Computed values

Task: estimate the DFT-HSE06 result for a F interstitial defect paired with a Be substitutional on Si in 4H-carborundum in P63mc (4H polytype, charge 0, spin 1/2, on the hexagonal site of Si, about Cs symmetry, nucleus: Si with 4 C at 1.84 to 1.89 Å, 1.84 Å from the atom with the most spin) (remark: the isotropic part lacks core polarization).
Answer: isotropic ²⁹Si hyperfine coupling a 28.9 MHz and axial ²⁹Si hyperfine coupling b (A∥ = a + 2b) 1.03 MHz

Task: estimate the r2SCAN on HSE06 geometries result for a Rh interstitial defect in diamond cubic elemental silicon in Fd-3m (charge +1, spin 1, about Td symmetry, nucleus: Si with 4 Si at 2.33 to 2.35 Å, 4.82 Å from the atom with the most spin, mean of 4 alike) (remark: the isotropic part lacks core polarization).
Answer: isotropic ²⁹Si hyperfine coupling a 2.83 MHz and axial ²⁹Si hyperfine coupling b (A∥ = a + 2b) 0.26 MHz